{"formula": "Bi2CsKSn2", "sg": "P3m1", "xc": "r2SCAN with spin–orbit coupling", "r2SCAN Eg w/ SOC [eV]": 0.13}
{"formula": "Bi3Mg7N2", "sg": "Cmmm", "xc": "r2SCAN+rVV10", "CIELAB lightness L*": 67, "CIELAB a* (+ red, − green)": -7, "CIE 1976 b* coordinate": -3, "metric chroma C*ab": 7}
{"formula": "Ge2InPt2", "sg": "C2/m", "xc": "DFT-r2SCAN", "elastic constant C11 [GPa]": 143, "elastic constant C12 [GPa]": 89.3, "elastic constant C13 [GPa]": 98.0, "elastic constant C22 [GPa]": 262, "elastic constant C23 [GPa]": 72.9, "elastic constant C33 [GPa]": 201}
{"formula": "Cm2CF2", "sg": "P-3m1", "xc": "DFT-r2SCAN", "Cm 6d orbital occupancy per atom": 1.5, "occupied Cm 6d band center relative to the VBM [eV]": -3.17, "Cm 5f orbital occupancy per atom": 7.1, "occupied Cm 5f band center relative to the VBM [eV]": -2.35, "C 2p PDOS per atom integrated over occupied states": 3.3, "mean energy of the filled carbon 2p states measured from the valence band edge [eV]": -0.75}